the product complex of the gas-phase ligand exchange Al(CH3CH(CH3)O)(CH3)2 + SiCl(CH3)3 → Al(CH3)2Cl + Si(CH3)3(OCH(CH3)2), singlet | ωB97X-D3(BJ) | molar entropy at 298 K and 1 bar referenced to the isolated reactants: -217.0 J/(mol K) | sum of Hirshfeld atomic charges Σq over the fragment from reactant 1: 0.02 e
monoclinic ZrO$_2$($\bar{1}$11) bearing 4.5 bridging OH per nm² (hydroxylated), reaction O-Zr(NMe2)3* + O → O-Zr(NMe2)2(NMeCH2)* + OH (hydrogen abstraction by a radical; following O-H* + Zr(NMe2)4 → O-Zr(NMe2)3* + HNMe2; the grafted Zr is bonded to two O of the surface), cell area 1.33 nm² | r2SCAN+rVV10 | E$_{HOMO}$ − E$_{vac}$ of the slab before the reaction step: -4.98 eV | slab LUMO energy relative to vacuum before the reaction step: -1.84 eV | energy of the slab's highest occupied state with respect to vacuum after reaction and desorption of any gaseous byproduct: -3.21 eV | slab LUMO energy relative to vacuum after the reaction step (any gaseous product removed): -1.97 eV
GaN, complex of a Fe atom occupying a Ga lattice site and a native N interstitial, charge -1, spin 3/2, about Cs symmetry, nucleus: N with 1 N at 1.39 Å, 2 Ga at 1.86 to 2.03 Å and 1 Fe at 1.91 Å, part of the defect, 1.91 Å from the atom with the most spin, mean of 2 alike | HSE06 | a$_{iso}$(¹⁴N): 0.23 MHz | ¹⁴N anisotropic hyperfine constant b (A∥ = a + 2b): -3.00 MHz | C$_Q$(¹⁴N): -3.68 MHz | asymmetry parameter of the electric-field-gradient (EFG) tensor: 0.73 | spin density integrated over the atom's Voronoi cell: -0.137 electrons | integrated s spin density inside the atomic PAW sphere: -0.002 electrons
second transition state in the aqueous cleavage of the Si-O bond of Si(OSiH3)2(O⁻)-OSiH3 (a cluster model of SiO2 in an alkali) by H3PO4, 3 further explicit waters, etchant at 1 mol/L, associative path; at this point: Si-O breaks and H transfer | ωB97M-V/SMD//B3LYP-D4 | Wiberg index of the scissile Si–O bond to the leaving group: 0.23 | IAO-derived charge of the silicon center: 1.89 e | partial charge on the leaving oxygen from intrinsic atomic orbital analysis: -0.86 e
amorphous In-Ga-Zn oxide (In:Ga:Zn = 2:1:2), In atom (bonded to 6 O; 3.74 Å from the defect) at an O vacancy holding one H (charge +1; as H on metal; the missing O was bonded to 2 Ga and 1 Zn; nearest metals Ga at 1.7 Å, Zn at 2.1 Å, Ga at 2.8 Å, Zn at 2.9 Å and In at 3.4 Å) | r2SCAN (remark: not checked against measurements; a learned potential made the glass; includes a lasting rearrangement of the glass; without the cell's charged background, about 0.2 eV higher per unit of positive charge; with the core hole its sign may differ) | In 1s binding energy shift in the initial-state approximation, relative to the In mean in the pristine film: -0.09 eV | initial-state In 1s core-level binding energy shift relative to the same atom in the defect-free structure: 0.56 eV
amorphous Ga-Zn oxide (Ga:Zn = 1:1), Ga atom (neighbours O at 1.79, 1.83, 1.86 and 1.86 Å; nearest metal Ga at 3.11 Å), defect-free, quenched sample 6 | LAK ΔSCF on r2SCAN geometries (remark: not checked against measurements; a learned potential made the glass) | Ga 2p core-level shift (CLS) from the mean Ga binding energy in the pristine film: -0.22 eV
amorphous oxide of In and Zn in the atomic ratio 1:1, Zn atom (bonded to 4 O; 3.73 Å from the defect) at interstitial H (charge -1; as H on metal; nearest metals Zn at 1.6 Å, Zn at 1.6 Å, In at 2.9 Å, In at 2.9 Å and In at 3.2 Å) | HSE06 on r2SCAN geometries (remark: such values missed their lab check; a learned potential made the glass; usually not the lowest form at this charge; includes a lasting rearrangement of the glass) | ⁶⁷Zn NMR quadrupolar coupling parameter C_Q: 11.3 MHz
Ge vacancy near the SiO$_2$/strained Si$_{0.75}$Ge$_{0.25}$(001) interface (in-plane lattice parameter of Si), 2.1 Å from interface 1 on the Si$_{0.75}$Ge$_{0.25}$ side, at a site with 1 Ge and 3 Si nearest neighbours | TASK (remark: one site in one model; one charge is only metastable; the defect moves or rebonds away from this site; includes a wider rearrangement of the stack; its rebonding leaves an atom further out short of a bond; the same calculation in HSE06 missed its lab check) | defect transition level (+1/0) above E$_V$ of Si$_{0.75}$Ge$_{0.25}$: -0.42 eV
amorphous In-Ga-Zn oxide (In:Ga:Zn = 2:3:1), O atom (bonded to 2 In and 2 Ga; 3.01 Å from the defect) at interstitial H (charge -1; as a hydroxyl; nearest metals Ga at 2.4 Å, Ga at 2.5 Å, In at 2.6 Å, Ga at 2.7 Å and In at 2.9 Å) | HSE06 on r2SCAN geometries (remark: such values missed their lab check; a learned potential made the glass; it may ionize in a larger cell; metals trap two of the electrons, and in HSE06 such forms are almost never as stable as charge +1) | ¹⁷O quadrupolar coupling constant C_Q: 3.35 MHz
amorphous oxide of In and Zn in the atomic ratio 1:5, O atom (bonded to 2 In and 2 Zn; 3.08 Å from the defect) at interstitial H (charge +1; as a hydroxyl; nearest metals Zn at 2.2 Å, Zn at 2.3 Å, Zn at 2.4 Å, Zn at 2.5 Å and Zn at 2.6 Å) | HSE06 on r2SCAN geometries (remark: such values missed their lab check; a learned potential made the glass) | ¹⁷O quadrupolar coupling constant C_Q: 2.44 MHz
β-Si3N4(0001) with 6.0 NH2 and 6.0 NH per nm², band of the wag of NH2 bonded to Hf and Si (the 2nd highest in wavenumber of 3 such; one mode per cell) at the reacting site before the step N-H* + N-HfCl3* → (N)2HfCl2* + HCl (earlier: HfCl4 binds at N-H and loses Cl as HCl), 1.5 nm² cell | rev-vdW-DF2 (remark: not checked against measurements) | IR intensity per cell from the dynamic dipole normal to the surface: 25 km/mol
4H-SiC, complex of a C antisite on the Si site and a P atom occupying a Si lattice site, both on k sites of Si, spin moment 1 μB in charge state 0 and 0 μB in charge state -1 | r2SCAN (remark: one charge is never the lowest (negative U); such barriers missed their lab check, and real ones can be far lower) | classical barrier for electron capture at charge state 0 (configuration-coordinate diagram): 0.14 eV | Marcus barrier for conduction-band electron capture by the 0 charge state: 0.14 eV | ΔE$_b$ for h⁺ capture (Marcus), initial charge state -1: 1.53 eV
OH-terminated α-cristobalite SiO$_2$(101) with 4.9 single Si-OH groups per nm², band of the Si-O stretch of O bonded to Hf and Si (mixed with the Hf-O stretch of O bonded to Hf and Si; one mode per cell) at the reacting site before the step O-HfCl3* + tBuOH → O-HfCl2(OtBu)* + HCl (earlier: HfCl4 binds at O-H and loses Cl as HCl), 1.6 nm² surface cell | r2SCAN+rVV10 (remark: not checked against measurements) | IR intensity per cell from the dynamic dipole normal to the surface: 360 km/mol
clean anatase TiO$_2$(101) surface, ordered monolayer of the sulfonic acid C4H10O3S (R-SO3H → RSO3* + H*, R = butyl, H* on a surface anion), 2.58 molecules/nm², 1 per cell | optB88-vdW on rev-vdW-DF2 geometries (remark: this kind of calculation missed its lab check; such changes were mostly too negative) | surface-dipole contribution to the work function change on coating (vacuum-level step, no band bending): -1.11 eV
interstitial C near the interface of SiO2 on 4H-SiC(1-100), 5.1 Å into the amorphous SiO2 from interface 2, bonded to 1 O + 1 Si at charge +2, bonded to 1 O + 2 Si at charge -2 | TASK (remark: one site in one model; one charge is only metastable; includes a wider rearrangement of the stack; its depth differs with its charge; the same calculation in HSE06 missed its lab check) | 0/-1 CTL referenced to the 4H-SiC VBM: 3.52 eV | -1/-2 CTL referenced to the 4H-SiC VBM: 4.17 eV
TiN in Fm$\bar{3}$m, cubic, ordered substitutional alloy with Ta occupying 1/8 of the Ti sites, neutral Ti7TaN8 cell of symmetry Fm-3m, in tension along [100], other stresses relaxed | r2SCAN | d(Ti–N) of the most stretched bond at tensile strain ε = 12.5%: 2.457 angstrom | d(Ti–N) of the most stretched bond at tensile strain ε = 15%: 2.532 angstrom | d(Ti–N) of the most stretched bond at tensile strain ε = 17.5%: 2.617 angstrom
rhombohedral perovskite LaAlO$_3$, complex of a Mg atom occupying an Al lattice site and an interstitial H atom, ground-state structure at each charge state q | r2SCAN (remark: rough, as the host's stress is far from linear; not checked against measurements) | relaxation volume in charge state 0: 9.9 Å3 | strain derivative of the formation energy in charge state 0 under tensile biaxial strain in the (001) plane: -231 meV/% | minimum ∂E$_{form}$/∂ε over orientations, uniaxial tension along [100] with lateral relaxation, charge state 0: -78 meV/% | strain sensitivity of the defect formation energy under [100] uniaxial tensile stress, signed maximum over orientations (q = 0): 0 meV/%
fluorine-passivated β-Ga$_2$O$_3$(010) with 11.6 fluorine atoms per nm², ligand transfer F* + B(NMe2)3 → NMe2* + BF(NMe2)2, which hands NMe2 to a top Ga atom (originally bonded to 3 F and 2 O), 1.37 nm² supercell | r2SCAN+rVV10 (remark: this method missed its lab check on barriers; a lower path may exist; the surface is metastable, as it has a lower form) | forward activation barrier starting from the adsorbed reactant: 0.87 eV | energy of the transition state relative to the isolated reactants: -0.51 eV | reverse activation barrier relative to the adsorbed products: 1.37 eV
ZnSe, N atom occupying a Se lattice site, -1 charge state, 1 × 10²⁰ defects per cm³, excluding phonon scattering by free carriers | HSE06 (partly with r2SCAN force constants) + T-matrix and Boltzmann transport (remark: the same calculation in r2SCAN missed its lab check on dopants that give free carriers; the defect's scattering is probably a little low) | relative decrease in lattice thermal conductivity κ$_L$ at 300 K: 20 % | Δ(1/κ) at 300 K: 14 m K/kW
CuCl(110), reaction Cu(OiPr)* → Cu vacancy + Cu(OiPr)(g) at a top Cu atom (originally bonded to 3 Cl), 1.60 nm² cell | HSE06-D3(BJ)//r2SCAN+rVV10 (remark: not checked against measurements; the whole slab distorted, so it may not be the real surface) | desorption energy (E$_{des}$) of the etch product: 3.39 eV
N-covered W(110) at a coverage of 4.7 N atoms/nm², starting from the clean surface, removal of one surface atom as W(g), 0.85 nm² supercell | rev-vdW-DF2//r2SCAN+rVV10 (remark: not checked against measurements; an upper bound) | lowest-energy removal cost among the sites examined, any ligands taken off the surface: 9.78 eV
Y,V co-doped antipolar orthorhombic Pbca ZrO$_2$ with 3.12% Y and 3.12% V on the cation sites, zero pressure, one Zr$_{30}$YVO$_{64}$ SQS | HSE06 on r2SCAN+rVV10 geometries (remark: not checked against measurements) | energy above the polar orthorhombic phase (Pca2_1): 7.5 meV per formula unit
rhombohedral ordered PbZr$_{0.5}$Ti$_{0.5}$O$_3$ in R3m, rhombohedral, Ru atom occupying a Zr lattice site | DD-RSH-CAM (remark: less sure for a partly filled d or f shell; a charge may not be stable; the carriers may be the host's own) | E(2-/4-) - E$_{VBM}$: 4.40 eV | E$_{CBM}$ - E(2-/4-): 0.01 eV
zinc-blende GaP in F-43m, W on Ga's site, charge +1, spin 1, about Td symmetry, nucleus: Ga with 4 P at 2.36 to 2.37 Å, 7.71 Å from the atom with the most spin, mean of 12 alike | HSE06 (remark: the isotropic part lacks core polarization) | gallium-69 contact hyperfine constant: 2.14 MHz | Ga-69 dipolar hyperfine constant A$_{dip}$ (A∥ = A$_{iso}$ + 2A_dip): 0.19 MHz
monoclinic HfO$_2$ in P2$_1$/c, monoclinic, complex of a La atom occupying a Hf lattice site and an interstitial Li atom, ground-state structure at each charge state q | DD-r2SCAN (remark: not checked against measurements) | E(2+/+) - E$_{VBM}$: 0.62 eV | d(E$_T$ − E$_V$)/dp, +2/+1 level: 38 meV/GPa | ∂(E$_{CBM}$ − ε(+2/+1))/∂P: -30 meV/GPa
gaseous IrI(CO)3, name: tricarbonyliodoiridium | binary-encounter-Bethe (BEB) theory on G0W0 levels//ωB97X-D3(BJ) (remark: not checked against measurements) | ionization rate constant K$_{iz}$ for Maxwellian electrons at T$_e$ = 2 eV: 1e-15 m³/s | ionization rate constant K$_{iz}$ for Maxwellian electrons at T$_e$ = 3 eV: 6.6e-15 m³/s | ionization rate constant K$_{iz}$ for Maxwellian electrons at T$_e$ = 5 eV: 3.5e-14 m³/s | ionization rate constant K$_{iz}$ for Maxwellian electrons at T$_e$ = 10 eV: 1.6e-13 m³/s
La$_2$O$_3$(0001) (hexagonal phase, clean surface), O atom (bonded to H and C, and to La of the surface) of intact adsorbed acetic acid, adsorbate coverage of 0.83 per nm² | r2SCAN ΔSCF on r2SCAN+rVV10 geometries (remark: not checked against measurements; at best metastable, as a reacted form is lower) | initial-state contribution to the O 1s core-level shift relative to O bonded to H and C in gaseous AcOH: -1.29 eV
amorphous InGaZnO_x (In/Ga/Zn molar ratio 10/1/1), O atom (bonded to 3 In at 2.09 to 2.24 Å), defect-free quenched configuration #5 | LAK on r2SCAN geometries (remark: such values missed their lab check; a learned potential made the glass) | ¹⁷O quadrupolar coupling constant C_Q: 2.93 MHz
amorphous InGaZnO$_4$ generated with a cooling rate of 3 K/ps, O atom (bonded to 1 In, 1 Ga and 1 Zn; to 2 In and 1 Ga without the defect; 1.65 Å from the defect) at an O vacancy (charge +2; the missing O was bonded to 2 In and 2 Zn; nearest metals Zn at 2.1 Å, In at 2.2 Å, In at 2.3 Å, Zn at 2.5 Å and Ga at 2.7 Å) | r2SCAN (remark: not checked against measurements; a learned potential made the glass; includes a lasting rearrangement of the glass; without the cell's charged background, about 0.2 eV higher per unit of positive charge; with the core hole its sign may differ) | O 1s binding energy shift in the initial-state approximation, relative to the O mean in the pristine film: 0.06 eV | initial-state O 1s core-level binding energy shift relative to the same atom in the defect-free structure: 0.45 eV
step Al(CH$_3$CH(CH$_2$)CH$_3$)2(EtCp)* ⟶ Al(CH$_3$CH(CH$_2$)CH$_3$)2* + (EtCp)* over Al-terminated RuAl(100) | optB88-vdW//rev-vdW-DF2 (remark: the same calculation in rev-vdW-DF2 missed its lab check; an adsorbate's ring lies on the surface, and has nearly left its metal; no saddle, and the path may rise further; the top lies below the separated reactants or products) | energy of the highest point on the proposed path relative to the adsorbed reactant: 0.05 eV
Ga interstitial near the amorphous Al$_2$O$_3$/amorphous InGa$_3$Zn$_2$O$_8$ interface, 6.8 Å into the amorphous InGa3Zn2O8 from interface 1, bonded to 4 O at charge +3, bonded to 1 In + 3 O at charge +1 | r2SCAN (remark: one site in one model; one charge is only metastable; includes a wider rearrangement of the stack; not converged with the cell's size; the same calculation in HSE06 missed its lab check) | ε(+3/+2) − E$_{VBM}$, a-InGa$_3$Zn$_2$O$_8$: 3.22 eV
a bilayer of HfSSe (S-Hf-Se from the bottom) on SnS2 in AbC BcA stacking, sites lettered from the bottom, anions in capitals, strained to a common lattice | HSE06-D3(BJ) on r2SCAN+rVV10 geometries (remark: not checked against measurements) | electrostatic potential offset between vacuum plateaus (top minus bottom): 12.0 mV